Calculated properties

monoclinic ZrO2 (P21/c), Ga on Zr's site next to La on Zr's site, charge -1, spin 1/2, about C1 symmetry, nucleus: Zr with 7 O at 2.07 to 2.22 Å, 2.18 Å from the atom with the most spin by DD-PBE0 on HSE06 geometries (remark: this charge is never the stable one; the isotropic part is numerically unsure by about 3 MHz; the isotropic part lacks core polarization) → isotropic ⁹¹Zr HFCC 5.72 MHz